reaction tmm* → CH2C(CH)CH2* + H* on Ru/Si-terminated CsCl-type RuSi(110), tmm: trimethylenemethane / RPBE//rev-vdW-DF2 / activation energy from the adsorbed reactant: 1.32 eV
BH3(ads) → BH2(ads) + H(ads) on Mo(110) at a Cl precoverage of 5.3 nm⁻², supercell area of 1.12 nm² / r2SCAN+rVV10//rev-vdW-DF2 (remark: the same calculation in rev-vdW-DF2 missed its lab check on clean surfaces' barriers) / activation energy from the adsorbed reactant: 0.31 eV / coverage-induced shift of the transition-state energy from its clean-surface value, both relative to the gas phase: 0.55 eV
reaction Ir(MeCp)(chd)* → Ir(chd)* + (MeCp)* on Ir(111) precovered with 1.2 (MeCp) per nm², 1.61 nm² cell, chd: 1,3-cyclohexadiene / r2SCAN+rVV10//rev-vdW-DF2 (remark: the same calculation in rev-vdW-DF2 missed its lab check on clean surfaces' barriers; the path may rise further; only an estimate, as no saddle converged) / activation energy from the adsorbed reactant: 0.78 eV
*CHCHCHCC → *CHCHCH + *C2 on the Si-terminated (111) facet of CoSi2 / optB88-vdW//rev-vdW-DF2 (remark: the same calculation in rev-vdW-DF2 missed its lab check) / activation energy from the adsorbed reactant: 1.16 eV
the reaction CH3OH* → CH3O* + H* on Ru(0001) / RPBE//rev-vdW-DF2 / activation energy from the adsorbed reactant: 0.84 eV / TS energy vs. gas-phase reactant: 0.72 eV
the reaction AlClF* → AlF* + Cl* on Al/Rh-terminated RhAl(110) / RPBE//rev-vdW-DF2 / activation energy from the adsorbed reactant: 0.34 eV
surface dissociation step CHCHCHC* + * → CHCHCC* + H* on Al/Ir-terminated IrAl(110) / r2SCAN+rVV10//rev-vdW-DF2 (remark: the same calculation in rev-vdW-DF2 missed its lab check) / activation energy from the adsorbed reactant: 1.26 eV
reaction OH* → H* + O* on Ni/Si-terminated NiSi(010) (axes b < a < c) / rev-vdW-DF2 (remark: this method missed its lab check) / activation energy from the adsorbed reactant: 1.01 eV
NiAl(110), Al/Ni-terminated: cyclo[CH2CH2CH2CHCH]* → cyclo[CH2CH2CHCHCH]* + H* / optB88-vdW//rev-vdW-DF2 (remark: the same calculation in rev-vdW-DF2 missed its lab check) / activation energy from the adsorbed reactant: 1.24 eV / TS energy vs. gas-phase reactant: 0.65 eV
reaction AlCpCl2* → AlCl2* + (Cp)* on Al/Co-terminated CoAl(110) / rev-vdW-DF2 (remark: this method missed its lab check) / activation energy from the adsorbed reactant: 0.64 eV / TS energy vs. gas-phase reactant: -2.57 eV
the reaction CHCO* → CH* + CO* on Rh(111) / r2SCAN+rVV10//rev-vdW-DF2 (remark: the same calculation in rev-vdW-DF2 missed its lab check; the slab's lower magnetic state isn't used) / activation energy from the adsorbed reactant: 0.20 eV
cyclo[CH2CH2CH2CH2CH2]* → cyclo[CH2CH2CH2CH2CH]* + H* on the Al-terminated (100) surface of RuAl / optB88-vdW//rev-vdW-DF2 (remark: the same calculation in rev-vdW-DF2 missed its lab check) / activation energy from the adsorbed reactant: 1.32 eV / TS energy vs. gas-phase reactant: 0.84 eV